DFT results

Calculations on orthorhombic HfTiSiGeO8 in #44 with HSE06 yield an average bond length from Si to its 6 closest atoms of 1.831 Å.